Computed values

* KAuICl in Cm: optB88-vdW V/N 43.2 Å³ per atom
* Pt3Cd in P-6m2: r2SCAN+rVV10 mean density of states in a window of roughly ±0.2 eV centred on EF 1.025 states/eV per atom, mean Fermi speed 3.999 10⁵ m/s
* NaCuC2 in P4/mmm, biaxially strained by +2% in the (110) plane: LDA calculated smallest direct gap 1.216 eV
* LaSc3S4 in Pm-3m, biaxially strained by -1.5% in the (001) plane: HSE12 (remark: without LO-TO splitting) highest phonon wavenumber at q = 0 (without LO–TO splitting) 418 cm^-1
* Cs2NbO3F in I4mm, same cell size and shape as Rb2NbO3F: r2SCAN (remark: without LO-TO splitting) highest phonon wavenumber at q = 0 (without LO–TO splitting) 823 cm^-1
* V5Si in Cmmm: PET-OMat-S (machine-learned potential) (remark: without LO-TO splitting) highest phonon wavenumber at q = 0 (without LO–TO splitting) 380 cm^-1
* ZrPd in P4/nmm, same cell size and shape as TaPd: r2SCAN (remark: doubtful) mean Fermi speed 3.666 10⁵ m/s
* ZnCdAt4 in P222_1: r2SCAN V/N 44.3 Å³ per atom
* Pt2Fe7 in P-31m: r2SCAN D_calc 11.04 g/cm^3, avg. NN distance rNN 2.539 Å, a-axis length 4.692 Å, length of lattice vector c 6.163 Å
* BaPtTe6 in P-1: HSE06 D_calc 5.277 g/cm^3, avg. NN distance rNN 2.777 Å, a-axis length 6.305 Å, b 6.547 Å, length of lattice vector c 8.890 Å, average distance from the Te site to its first coordination shell 2.724 Å
* Hf3Ti3In2 in C222: r2SCAN+D3(BJ)-ATM V/N 19.7 Å³ per atom
* SrCaCu2Ga2 in P-3m1: r2SCAN+SOC E_f -0.31 eV per atom